Calculated properties

crystal  symmetry  case  method  result
CdSe  Fm$\bar{3}$m, No. 225  Sr replacing Cd ($\mathrm{Sr_{Cd}}$), 1 out of 16  r2SCAN meta-GGA  a 5.724 Å; ⟨d⟩ from the doped site to its 6 NNs 3.000 Å; lattice volume change on a per-atom basis 2.068 %
AuSn$_{3}$Sb (0 0 1)  P2$_{1}$/c, No. 14  film thickness 12.0 Å  HSE06 hybrid DFT  theoretical electronic band gap 0.00 eV